First-principles data

When Ag substituting for Mg in MgLaSn (P63/mmc) (1 in 12) is calculated with PBEsol, the substitution energy E_sub is -0.07 eV.

When Si substituting for Al in HfCu2Al (P63/mmc) (1 in 8) is calculated with HSE06, the electronic DOS in a window of about ±0.4 eV centered on the Fermi energy is 0.265 states/eV per atom.

We ran PBEsol on a (10-10) slab of Mn3Zr3Ge2Si (thickness: approx. 11 Å, indexing: ordered cell, substitution: Sn for outermost Ge) and found that its electronic DOS in a window of about ±0.2 eV centered on the Fermi energy is 0.898 states/eV per atom, its spin polarization near EF is -28.13 % and its max. atomic spin moment ms is 2.462 μB.

When neutral nickel on the zirconium site (NiZr) in GaNiZr4 (I422) (supercell size: 24 atoms) is calculated with LDA, the electronic DOS in a window of about ±0.4 eV centered on the Fermi energy is 1.136 states/eV per atom.

We ran PBEsol on W substituting for Cr in MoCr4Pt (F-43m) (1 in 16) and found that its substitution energy E_sub is 0.67 eV.

When InSbS2 (R-3m) is calculated with PBEsol, the mean atomic volume is 24.3 Å³ per atom.

We ran rev-vdW-DF2 on GaPdBa (P6_3/mmc) and found that its heat of formation is -0.59 eV atom⁻¹.

When Bi2Co2TaSc(100) (Pmn2_1) (d_slab = 6.4 Å) is calculated with r2SCAN, the electron affinity is 4.04 eV.

When a neutral Ni vacancy (site 1 of 2) in La4Ni3Sb8 (Fmm2) (30-atom cell, from the pure elements) is calculated with BEEF-vdW (remark: doubtful: it includes the strain energy of another functional's geometry), the defect formation energy is 0.52 eV.

We ran r2SCAN on SnAg2BaS2Se2(100) (C2) (d_slab = 8.2 Å) and found that its E_vac − E_VBM is 5.33 eV.

We ran rVV10 on a sheet of Ge2Te3 (P-31m) (2 layers) and found that its workfunction is 5.18 eV.

When a neutral gold monovacancy (VAu) (site 3 of 4) in Al3Au8La3 (P-1) (supercell size: 28 atoms) is calculated with HSE06, the electronic DOS in a window of about ±0.4 eV centered on the Fermi energy is 0.452 states/eV per atom.

We ran PBEsol on Cr6PdRh (Pm-3) and found that its computed bandgap is 0.00 eV.

When Sc2GeSe (R-3m) is calculated with BEEF-vdW (remark: doubtful: it includes the strain energy of another functional's geometry), the heat of formation is -1.20 eV atom⁻¹.

When HfPb5BaO8 (Immm) is calculated with HSE06, the mean nearest-neighbour (NN) distance of lead for a coordination number of 6 is 2.606 angstrom.

We ran PET-OMAD-S (machine-learned potential) on In3Ag3Y3SrBa2 (Imm2) and found that its highest zone-center phonon frequency of the computed cell is 142.1 cm-1 and its ΔE_mix vs. F-43m SrYAgIn and F-43m BaYAgIn is 0.462 meV/atom.

We ran r2SCAN on the (100) surface of Si4C3Ge (Pmn21) (8.0 Å film) and found that its ⟨dNN⟩ is 1.912 angstrom, its film thickness t from the outermost nuclear positions is 7.944 angstrom and its minimum interatomic distance is 1.788 angstrom.

When copper on the cadmium site (CuCd) in ordered Cd0.25Zn0.75O (Pmn2_1) (substituted fraction x = 1/4) is calculated with r2SCAN, the substitution energy E_sub is 1.75 eV.

We ran PBEsol on bromine on the selenium site (BrSe) in a sheet of ZnSnSSe (dopant: Br, 11.1%) and found that its workfunction is 4.21 eV.

When silver on the iron site (AgFe) (next to 4 Fe and 4 Ge) in D03 Fe3Ge (dopant: Ag, 16.7%) is calculated with LDA (VWN), the electronic DOS in a window of about ±0.4 eV centered on the Fermi energy is 0.800 states/eV per atom, the spin polarization near EF is -24.18 %, the total spin magnetic moment of the cell is 9.303 μB and the max. atomic spin moment ms is 2.462 μB.

We ran PBEsol on a neutral oxygen monovacancy (VO) in ZrSc2O (Cmmm) (supercell size: 36 atoms) and found that its electronic DOS in a window of about ±0.4 eV centered on the Fermi energy is 0.928 states/eV per atom.

We ran r2SCAN on GaLa3C (C2/m) and found that its mean atomic volume is 26.5 Å³ per atom.

When gallium on the germanium site (GaGe) in IrTiGe (P-62c) (substituted fraction x = 1/12) is calculated with r2SCAN, the lattice constant a is 6.881 angstrom, the length of lattice vector c is 6.771 angstrom, the doped-site bond distance d_avg, averaged over the 4 nearest neighbours is 2.591 angstrom and the relative change in volume per atom is -0.138 %.

When Ge substituting for Pb (site 2 of 2) in PbTiO3 (C2/c) (1 in 8) is calculated with HSE06 (remark: doubtful: it includes the strain energy of another functional's geometry), the substitution energy E_sub is 0.25 eV.